Simulation summary

Task: estimate the rev-vdW-DF2 result for one indium atom incorporated on the silicon sublattice of NiSi at 5.0 Å below the Ni/Si-terminated (010) face (shortest axis b, longest axis c).
Answer: height h of In above the top atoms of the bare surface -4.88 Å, displacement Δr of In from its nominal lattice site 0.14 Å, r(In–nearest Ni) 2.48 Å, r(In–nearest Si) 2.79 Å, atoms-in-molecules (AIM) charge of indium 0.50 e and maximal displacement magnitude among host atoms 0.31 Å